Computed values

We ran HSE06 ΔSCF on r²SCAN+rVV10 geometries on a surface In atom (bonded to 5 O, and to Cl of the adsorbate; 0.8 Å below the adsorbate-free surface's top heavy atom) beside reacted ZrCl4 (split into Cl3Zr (on In and O) and Cl (on In)) on bare bixbyite In2O3(111) (coverage 0.56 per nm²) (remark: its lab check passed, but had no case like this; its calibration, in a metal, may not carry over; other products may be lower) and found that its In 3d5/2 core-level binding energy (CLBE, from the surface's pre-adsorption vacuum level, aligned to one measured peak) is 449.28 eV.